DFT results

In experiments on Ge (Fd-3m), the surface energy is 1.06 J/m² ({111} implied). When the (101̄1) surface of 2H-Ge is calculated with r²SCAN, the surface energy is 1.13 J/m2. When TbIr3B2 (P6/mmm) is calculated with r²SCAN, the formation energy is -0.77 eV/atom. We ran derived from HSE06, and from the study of doping limits (r2SCAN, against HSE06's band edges) on Zn₂AlSiPSe₄ (C222₁) and found that its span between the two doping limits is 0.92 eV. We ran HSE06 on K₂Sn₂O₃ (C2/m) and found that its calculated least direct gap is 1.88 eV and its calculated band gap with spin-orbit coupling is 1.73 eV.